r²SCAN gives CdGeO3 (I-4) an E_form of -1.55 eV/atom.
GGA-PBE gives Ni4Ga5 (R-3m) an E_form of -0.36 eV/atom.
r²SCAN gives delta-AuSn (P63/mmc) an E_form of -0.13 eV/atom. Measurements on it find a formation enthalpy of -30.5 kJ/mol (hexagonal, 298 K).
r²SCAN gives Ni₉Mg₂La (R-3m, No. 166) an E_form of -0.19 eV/atom.
r²SCAN predicts that KPdF3 (I4/mcm) has an E_form of -2.13 eV/atom.
GGA-PBE gives VTa₄O₄ (Cmmm, No. 65) an E_form of -1.66 eV/atom.
r²SCAN+U predicts that FeMnAcSrO₆ (P4/nmm, No. 129) has an E_form of -2.69 eV/atom.
r²SCAN gives TlAu₄Cs₃ (Pmmn, No. 59) an E_form of -0.17 eV/atom.
r²SCAN gives MoThBa₂O₆ (I4/m, No. 87) an E_form of -3.07 eV/atom.
r²SCANh gives PbSr₃H₂ (Cmcm, No. 63) an E_form of -0.71 eV/atom.
r²SCAN+rVV10 predicts that TlCuO (P4/nmm) has an E_form of -0.49 eV/atom.
r²SCAN+U gives Fe₃Ag₂O₂F₇ (Ima2, No. 46) an E_form of -1.95 eV/atom.